O interstitial close to the Si(110)/SiO₂ interface, 0.9 Å into the amorphous SiO2 from interface 2, bonded to 2 Si at charge 0 by r²SCAN (remark: one site in one model; shallow levels aren't counted; the defect moves or rebonds away from this site) -> stable charge across the gap of Si 0.00 e
Si4O5N2 on Si(001), Si dangling bond (backed by three Si, a centre of the Pb family) with added SH near the interface, 0.9 Å into the Si from interface 1 by r²SCAN (remark: one site in one model; shallow levels aren't counted; a lower structure may be missing) -> stable charge across the gap of Si 0.00 e